Q: What does HSE06 on r2SCAN+rVV10 geometries give for Hf-substituted perovskite SrTiO3 (3 Hf on Ti sites per 8 formula units) (single SQS, relaxed to zero stress) (remark: not checked against measurements)?
A: The excess energy over a mechanical mixture of 0.625 perovskite SrTiO3 and 0.375 perovskite SrHfO3 is 67.9 meV per formula unit.